Computed values

A Sn atom occupying a Zn lattice site ($\mathrm{Sn_{Zn}}$) in GaInZnO$_4$ (space group R3m) (ordered model, charge +2) was studied in r²SCAN, where its off-center displacement of Sn equals 0.07 Å.
A Sn atom occupying an Al lattice site ($\mathrm{Sn_{Al}}$) in corundum (Al$_2$O$_3$) (charge -1) was studied in r²SCAN, where its off-center displacement of Sn equals 0.42 Å.